Simulation summary

Compound  Case  Theory  Length of the new Ga-P bond in the product [Å]  Length of the new C-In bond in the product [Å]
clean InP(110)  reaction Ga(C2H5)3(g) → Ga(C2H5)2* + C2H5* (dissociative adsorption; Ga(C2H5)2 goes to the P atom and C2H5 to the In atom) at two top atoms that surface each other across a trough (bare In and bare P), 1.47 nm² cell  r2SCAN+rVV10  2.40  2.26